First-principles data

Zr3TlN (Cmcm) by r2SCAN → bulk elastic modulus 135 GPa
HoCoSi2 (Cmcm) by r2SCAN → bulk elastic modulus 137 GPa
Cs2HgSbBr6 (Fm-3m) by r2SCAN+rVV10 → bulk elastic modulus 25 GPa
LaCu6Ag6 (Immm) by r2SCAN → bulk elastic modulus 110 GPa
orthorhombic zinc tin nitride (Pna21) by r2SCAN+rVV10 → bulk elastic modulus 155 GPa
Mn5Ga2Si (I4/mmm) by r2SCAN → bulk elastic modulus 127 GPa
GdFe2Si2 (I4/mmm) by r2SCAN → bulk elastic modulus 126 GPa
LaGeBi (Cmcm) by r2SCAN+rVV10 → bulk elastic modulus 64 GPa
SrLaZn10 (Pmmm) by r2SCAN → bulk elastic modulus 72 GPa
Cs4MgF6 (R-3c) by r2SCAN+rVV10 → bulk elastic modulus 30 GPa
MgCoO2 (P4/mmm) by r2SCAN+U → bulk elastic modulus 180 GPa
BaY2NiO5 (Immm) by r2SCAN → bulk elastic modulus 146 GPa